Simulation summary

monoclinic ZrO2, substitutional tantalum on the zirconium site / DD-RSH-CAM (remark: a lower state may be missing; this method missed its lab check on levels) / zero-phonon line (ZPL) for hole capture at q = 0: 5.24 eV / relaxation energy E_rel (hole capture, initial charge 0): 0.97 eV / mean phonon energy ħω for hole capture at q = 0: 82 meV / HR factor S, lower limit (h⁺ capture, charge state 0): 11.8 / crossing-point barrier for nonradiative multiphonon hole capture by the center in charge state 0: 4.69 eV / emission peak energy for radiative hole capture in charge state 0: 4.27 eV
4H-SiC (P63mc), Ca on Si's site, on the 2a site with 4 C neighbours at a mean 1.88 Å / r²SCAN with HSE06 band edges / zero-phonon line (ZPL) for hole capture at q = -2: 1.74 eV / relaxation energy E_rel (hole capture, initial charge -2): 0.28 eV / mean phonon energy ħω for hole capture at q = -2: 66 meV / HR factor S, lower limit (h⁺ capture, charge state -2): 4.3 / crossing-point barrier for nonradiative multiphonon hole capture by the center in charge state -2: 1.86 eV / photoluminescence linewidth at 300 K for recombination of a valence-band hole with the defect in charge state -2: 0.35 eV